Simulation summary

a-SiO$_{2}$ (4.1 OH/nm²), bis(cyclopentadienyl)dimethylhafnium adsorbed on a full inhibitor layer of trimethoxy(propyl)silane (bound by Si(nPr)(OMe)3 + H* → SiC5H13O2* + CH4O; 2.8 per nm²), less one molecule per cell,, at a gas pressure of 10 Pa, in a 1.45 nm² simulation cell by transition-state theory on optB88-vdW//r2SCAN+rVV10 (remark: not checked against measurements; one patch of a glass that a learned potential made; the slab has a lower form; with estimated vibrations) -> log10 of the equilibrium fractional coverage by the intact molecule at 250 °C, ignoring reactions -4.5
non-crystalline Si$_{3}$N$_{4}$ with 4.3 surface NH$_{2}$ and 4.3 surface NH per square nanometer, bis(ethylcyclopentadienyl)ruthenium adsorbed on a full inhibitor layer of trichloro(propyl)silane (bound by Si(nPr)Cl3 + H* → SiC3H7Cl2* + HCl; 2.6 per nm²), at a gas pressure of 10 Pa, in a 1.16 nm² simulation cell by transition-state theory on ωB97M-V//r2SCAN+rVV10 (remark: not checked against measurements; one patch of a glass that a learned potential made; the slab has a lower form; with estimated vibrations) -> log10 of the equilibrium fractional coverage by the intact molecule at 250 °C, ignoring reactions -5.4